Simulation summary

With DFT-PBEsol, we obtain for O4 Si1 Sn1 (space group C2) a theoretical VBM–CBM gap of 3.02 eV.
Calculations on CoNi3Si8 (space group Pmmm) (+2% biaxial strain in the (001) plane) with DFT-PBE yield a frequency of the lowest Γ-point optical mode (negative values denote imaginary frequencies) of 107.6 cm^-1.
Calculations on Li2 Mg1 O6 Si2 (space group R3̄) (under 12 GPa) with PBE+D3 yield a hole conductivity effective mass (directional harmonic mean) of 2.001 m_0.
Calculations on Ag2 O21 Ta8 (space group C2/m) with DFT (r2SCAN) (remark: doubtful) yield a hole conductivity effective mass (directional harmonic mean) of 2.897 m_0.
Calculations on Hg1 O1 (space group P6₃mc) with DFT-PBEsol (remark: doubtful) yield a lattice constant c of 5.533 angstrom.
With PET-OMAD-S (machine-learned potential), we obtain for Ta5Nb3C8 (space group R3m) (+0.75% uniaxial strain along [0001]) an average volume per atom of 11.0 Å3/atom.
With PBE+D3(BJ), we obtain for Al1 P1 (space group R3̄m) a c33 of 181.8 GPa and a c44 of 34.35 GPa.
Calculations on As1 Ga1 In1 Sb1 (space group R3m) (under 2 GPa) with DFT-PBE yield a theoretical VBM–CBM gap of 0.00 eV.